{"formula": "Ta3Fe intermetallic", "sg": "P4/mmm, No. 123", "xc": "DFT-HSE06", "calculated band gap [eV]": 0.00}
{"formula": "Mo3Cr5 intermetallic", "sg": "P4/mmm, No. 123", "xc": "HISS+SOC", "calculated band gap [eV]": 0.00}